DFT (LDA) run on BiMnS3 (C2/m), +2.25% biaxial strain in the (010) plane, other dimensions held finished: theoretical smallest direct gap = 0.684 eV